Calculated properties

We ran rev-vdW-DF2 on TiW₂ (Cmmm) and found that its DOS within ~0.2 eV of EF is 0.974 states/eV per atom.